DFT results

[r²SCAN+D3(BJ)] Ge5SiAsP5 [Cm]: theoretical E_gap = 0.87 eV